Q: What does DFT-r2SCAN give for ZrPtZn$_{2}$ in Cmcm?
A: The free-carrier plasma frequency is 4.03 eV, the root-mean-square Fermi velocity is 4.23 ×10⁵ m/s, the ρλ is 14.2 ×10⁻¹⁶ Ω m², the minimum plasma frequency is 3.74 eV, the highest plasma frequency ω$_{p}$ in any direction is 4.24 eV and the ρ × λ (best axis) is 12.4 ×10⁻¹⁶ Ω m².

Task: estimate the DFT-r2SCAN result for Sc4SbAsTe2 in P2/m.
Answer: V$_{zz}$(Sb) 0.31 ×10²¹ V/m², EFG asymmetry parameter η at the Sb site 0.71, Sb quadrupolar coupling constant C$_{Q}$ (absolute value) 4.06 MHz, highest zero-field quadrupole resonance frequency of the Sb nuclei 1.13 MHz, V$_{zz}$(As) -0.54 ×10²¹ V/m² and EFG asymmetry parameter η at the As site 0.42

Q: What does r2SCAN+rVV10 give for SrPdBr4 in I-4m2?
A: The electron effective mass in the ab plane is 0.50 m0 and the electron m* (∥ c) is 10 m0.

Task: estimate the r2SCAN+U+rVV10 result for RbMgFe2Br8 in P1.
Answer: m$_{e}$* 12.00 m0

Q: What does DFT-r2SCAN give for Ti6ZnAl in P4/mmm?
A: The enthalpy of formation is -0.20 eV per atom.

Q: What does DFT-r2SCAN give for MnCoSi$_{2}$ in P2$_{1}$?
A: The V$_{zz}$(Mn) is -1.10 ×10²¹ V/m², the EFG asymmetry parameter η at the Mn site is 0.99, the Mn quadrupolar coupling constant C$_{Q}$ (absolute value) is 8.80 MHz, the highest zero-field quadrupole resonance frequency of the Mn nuclei is 2.33 MHz, the V$_{zz}$(Co) is -1.48 ×10²¹ V/m² and the EFG asymmetry parameter η at the Co site is 0.34.

Q: What does DFT-r2SCAN give for ordered Hf$_{0.5}$Ti$_{0.5}$Si in Pmn2$_{1}$?
A: The N(E$_{F}$) with SOC is 0.22 per eV per atom and the cohesive energy E$_{c}$ including the spin-orbit interaction is 5.81 eV per atom.

Q: What does DFT-r2SCAN give for LaMgAg in P-62m?
A: The 450 nm reflectance is 55 %, the 550 nm reflectance is 61 %, the 633 nm reflectance is 64 % and the 650 nm reflectance is 65 %.

Q: What does r2SCAN+rVV10 give for UTeCl$_{9}$ in P$\bar{1}$?
A: The U 6d orbital occupancy per atom is 2.5, the U 5f orbital occupancy per atom is 2.7, the mean energy of the filled uranium 5f states measured from the valence band edge is -1.23 eV, the Te 5s orbital occupancy per atom is 1.9, the mean energy of the filled tellurium 5s states measured from the valence band edge is -11.64 eV and the Te 5p orbital occupancy per atom is 2.6.

Task: estimate the DFT-r2SCAN result for SrMoMnP$_{2}$ in I$\bar{4}$m2.
Answer: V$_{zz}$(P) 1.29 ×10²¹ V/m² and EFG asymmetry parameter η at the P site 0.97

Q: What does DFT-r2SCAN give for La$_{2}$PdZn$_{2}$ in C2/m?
A: The L* is 82, the CIE 1976 a* coordinate is -1, the b* coordinate in CIELAB colour space is 8 and the chroma C* is 8.

Q: What does DFT-r2SCAN give for Ca$_{6}$IrZn in Amm2?
A: The Fermi-level DOS projected onto Ca 3d orbitals (per eV per Ca atom) is 0.49, the Fermi-level DOS projected onto Ir 5d orbitals (per eV per Ir atom) is 0.19 and the Fermi-level DOS projected onto Zn 3d orbitals (per eV per Zn atom) is 0.006.